Calculated properties

Crystal	Symmetry	System	Functional	Remark	Result
potassium cadmium tin sulfide (K₂CdSnS₄)	C2	under uniaxial strain of +1.6% in the [010] direction, other dimensions fixed	r²SCAN	without LO-TO splitting	highest Γ-point phonon frequency 349 1/cm
hafnium aluminum carbide (Hf₂AlC)	C2/m	-	HISS	-	computed Eg 0.00 eV